Computed values

We ran DFT (PBE) on Cr3B4 [Immm] (-1% biaxial strain in the (001) plane) and found that its calculated band gap is 0.00 eV. When unstrained Cr3B4 (Immm) is measured, the band gap is 0 eV (metallic, no gap). When ordered AlSb0.25P0.25As0.5 [Pm] is calculated with HSE06@PBE, the calculated band gap is 1.23 eV. When Sn3CdO4 [P4mm] is calculated with PBE+D3(BJ), the calculated band gap is 0.00 eV. We ran DFT-LDA on ordered PbZrSe1.5Te1.5 [Amm2] and found that its calculated band gap is 0.00 eV. We ran DFT (PBEsol) on NiPtGeSi [Pmn2_1] and found that its calculated band gap is 0.00 eV. When ordered Ba0.5Sr0.5TiO3 [Fm-3m] (+1.2% biaxial strain in the (110) plane) is calculated with BLYP, the calculated band gap is 1.81 eV. Experiment gives Ba0.5Sr0.5TiO3 (alloy, Pm-3m) an optical gap of 3.96 eV (film). When TiMoS2Te2 [P-6m2] (+1% biaxial strain in the (0001) plane) is calculated with rev-vdW-DF2, the calculated band gap is 0.00 eV. We ran DFT-LDA on SrSn3O4 [Cm] and found that its calculated band gap is 0.81 eV. When ZrCo6Ge6 [P6/mmm] is calculated with WC, the calculated band gap is 0.00 eV. We ran HSE06 hybrid DFT on ordered Ge0.5Si0.5O2 [Cmmm] (+0.5% uniaxial strain along [100]) and found that its calculated band gap is 4.34 eV. We ran HSE06 hybrid DFT on WMoS2Te2 [P-6m2] (+0.8% biaxial strain in the (10-10) plane) (remark: doubtful: the step to a band edge, which was taken from another method's bands, may not hold here) and found that its calculated band gap is 0.00 eV. We ran DFT (PBE) on olivine-type LiMnAsO4 (+0.5% uniaxial strain along [001]) (remark: not the ground state) and found that its calculated band gap is 0.70 eV. We ran GLLB-SC on Ta2O5 [Cmmm] (-2% biaxial strain in the (100) plane) and found that its calculated band gap is 4.44 eV. When unstrained Ta2O5 (phase not stated) is measured, the band gap is 4.2 eV (300 K). We ran r2SCAN meta-GGA on Na2S3 [Cmc2_1] and found that its calculated band gap is 1.51 eV. We ran GW (G₀W₀@PBE) on zinc-blende BP [F-43m] and found that its calculated band gap is 1.98 eV. As measured, BP (F-43m) has a band gap of 2.0 eV (adamantine, 300 K). We ran DFT (PBE) on ordered AlP0.5As0.5 [P3m1] (-1.6% uniaxial strain along [0001]) and found that its calculated band gap is 1.66 eV. We ran DFT (PBE) on Ge2N2O [Cmc2_1] (+0.5% biaxial strain in the (001) plane) and found that its calculated band gap is 2.76 eV. We ran DFT (PBE) on ordered Hf0.5Ti0.5GeSi [F222] (+1.6% biaxial strain in the (010) plane) and found that its calculated band gap is 0.00 eV. We ran PW91 on ordered Hf0.25Zr0.5Ti0.25N [Pmm2] (+1.5% uniaxial strain along [100], other dimensions held) and found that its calculated band gap is 0.00 eV. We ran DFT-LDA on trigonal Se [P3_221] and found that its calculated band gap is 0.37 eV. In experiments on it, the band gap is 1.74 eV (hexagonal, 300 K, direct). When Na2O [Pn-3m] is calculated with DFT (PBE), the calculated band gap is 0.60 eV. We ran GW (G₀W₀@PBE) on WSTe [P-3m1] (-2.25% biaxial strain in the (0001) plane) and found that its calculated band gap is 0.80 eV. We ran DFT-LDA on In6P5As [P3m1] and found that its calculated band gap is 0.17 eV. We ran PBE+D3(BJ) on ordered Mg0.125Zn0.875O [Cm] and found that its calculated band gap is 1.21 eV.